Calculated properties

trigonal ZnSnTeO₆ [P321]
functional: r2SCAN
Zn-projected ⟨ωph⟩: 152 cm-1
Sn-projected ⟨ωph⟩: 209 cm-1
Te-projected ⟨ωph⟩: 262 cm-1
O-projected ⟨ωph⟩: 476 cm-1

BaMgB2O5 [P21/c]
functional: r2SCAN
Ba-projected ⟨ωph⟩: 105 cm-1
Mg-projected ⟨ωph⟩: 332 cm-1
B-projected ⟨ωph⟩: 904 cm-1
O-projected ⟨ωph⟩: 496 cm-1

GaAlN2 [Pmc21]
functional: r2SCAN
Ga-projected ⟨ωph⟩: 243 cm-1
Al-projected ⟨ωph⟩: 436 cm-1
N-projected ⟨ωph⟩: 612 cm-1

orthorhombic MgP₆N₁₂H₄ [Cmce]
functional: r2SCAN
Mg-projected ⟨ωph⟩: 247 cm-1
P-projected ⟨ωph⟩: 589 cm-1
N-projected ⟨ωph⟩: 672 cm-1
H-projected ⟨ωph⟩: 1664 cm-1

trigonal Mg₃BiSb [P3m1]
functional: r2SCAN+rVV10
Mg-projected ⟨ωph⟩: 188 cm-1
Bi-projected ⟨ωph⟩: 69 cm-1
Sb-projected ⟨ωph⟩: 97 cm-1

cubic CrAsTe [P2₁3]
functional: r2SCAN
Cr-projected ⟨ωph⟩: 213 cm-1
As-projected ⟨ωph⟩: 165 cm-1
Te-projected ⟨ωph⟩: 126 cm-1

rhombohedral Ni₂MnGeO₆ [R3]
functional: r2SCAN+U
Ni-projected ⟨ωph⟩: 244 cm-1
Mn-projected ⟨ωph⟩: 332 cm-1
Ge-projected ⟨ωph⟩: 262 cm-1
O-projected ⟨ωph⟩: 483 cm-1

monoclinic Ca₂Ge₃O₈ [C2/m]
functional: r2SCAN
Ca-projected ⟨ωph⟩: 241 cm-1
Ge-projected ⟨ωph⟩: 278 cm-1
O-projected ⟨ωph⟩: 481 cm-1

triclinic NbO₂ [P1̄]
functional: r2SCAN
Nb-projected ⟨ωph⟩: 228 cm-1
O-projected ⟨ωph⟩: 433 cm-1

monoclinic Hg₂Mn₃O₈ [C2/m]
functional: r2SCAN+U
Hg-projected ⟨ωph⟩: 90 cm-1
Mn-projected ⟨ωph⟩: 335 cm-1
O-projected ⟨ωph⟩: 451 cm-1

Ba5Rh2O9 [P321]
functional: r2SCAN
phonon band center: 255 cm-1
Debye temp. (from avg. phonon frequency): 489 K
widest phononic band gap: 30 cm-1
zero-point vibrational energy: 47.4 meV per atom
isochoric specific heat capacity (298 K): 0.330 J/g·K

monoclinic Ba₃Er₂Cu₂PtO₁₀ [C2/m]
functional: r2SCAN
Ba-projected ⟨ωph⟩: 106 cm-1
Er-projected ⟨ωph⟩: 139 cm-1
Cu-projected ⟨ωph⟩: 212 cm-1
Pt-projected ⟨ωph⟩: 200 cm-1
O-projected ⟨ωph⟩: 394 cm-1

rhombohedral Co₃TeO₈ [R3̄m]
functional: r2SCAN+U+rVV10
Co-projected ⟨ωph⟩: 344 cm-1
Te-projected ⟨ωph⟩: 240 cm-1
O-projected ⟨ωph⟩: 504 cm-1

MnP-type ZrTe
functional: r2SCAN
Zr-projected ⟨ωph⟩: 153 cm-1
Te-projected ⟨ωph⟩: 126 cm-1

hexagonal TiCrP [P6̄2m]
functional: r2SCAN
Ti-projected ⟨ωph⟩: 238 cm-1
Cr-projected ⟨ωph⟩: 271 cm-1
P-projected ⟨ωph⟩: 356 cm-1

Na2Ta4O11 [R-3c]
functional: r2SCAN
Na-projected ⟨ωph⟩: 141 cm-1
Ta-projected ⟨ωph⟩: 176 cm-1
O-projected ⟨ωph⟩: 459 cm-1

monoclinic MgZn₂TeO₆ [C2/c]
functional: r2SCAN
Mg-projected ⟨ωph⟩: 332 cm-1
Zn-projected ⟨ωph⟩: 190 cm-1
Te-projected ⟨ωph⟩: 261 cm-1
O-projected ⟨ωph⟩: 474 cm-1

tetragonal CuMg₂GaSe₄ [I4̄2m]
functional: r2SCAN
Cu-projected ⟨ωph⟩: 105 cm-1
Mg-projected ⟨ωph⟩: 254 cm-1
Ga-projected ⟨ωph⟩: 173 cm-1
Se-projected ⟨ωph⟩: 148 cm-1

cubic ZnCr₂Se₂S₂ [F4̄3m]
functional: r2SCAN
Zn-projected ⟨ωph⟩: 149 cm-1
Cr-projected ⟨ωph⟩: 230 cm-1
Se-projected ⟨ωph⟩: 172 cm-1
S-projected ⟨ωph⟩: 268 cm-1

orthorhombic Gd₂TiO₅ [Pnma]
functional: r2SCAN
Gd-projected ⟨ωph⟩: 135 cm-1
Ti-projected ⟨ωph⟩: 365 cm-1
O-projected ⟨ωph⟩: 415 cm-1

monoclinic Be₂Ge₂As₃P [C2]
functional: r2SCAN
Be-projected ⟨ωph⟩: 493 cm-1
Ge-projected ⟨ωph⟩: 201 cm-1
As-projected ⟨ωph⟩: 186 cm-1
P-projected ⟨ωph⟩: 309 cm-1

anti-post-perovskite V₃PN
functional: r2SCAN
V-projected ⟨ωph⟩: 238 cm-1
P-projected ⟨ωph⟩: 353 cm-1
N-projected ⟨ωph⟩: 541 cm-1

tetragonal Sr₃Al₂O₆ [I4/mmm]
functional: r2SCAN
Sr-projected ⟨ωph⟩: 158 cm-1
Al-projected ⟨ωph⟩: 424 cm-1
O-projected ⟨ωph⟩: 413 cm-1

rhombohedral PtO₂N₂ [R3̄m]
functional: r2SCAN+rVV10
Pt-projected ⟨ωph⟩: 202 cm-1
O-projected ⟨ωph⟩: 535 cm-1
N-projected ⟨ωph⟩: 497 cm-1